DFT results

* B2 TiCo in Pm-3m, +2.25% shear strain between [001] and [110]: MEAM (force field) E(ε) − E(0) 2.466 meV/atom, τ 2.817 GPa
* BiInRb₂Cl₆ in R3: evGW0@r²SCAN theoretical bandgap 4.3 eV